YMn6Ge6 in P6/mmm by r2SCAN → magnetic moment per atom 0.00 μB per atom
orthorhombic Eu$_{2}$BeZnSi$_{2}$ in Pmmn, #59 by r2SCAN → magnetic moment per atom 2.35 μB per atom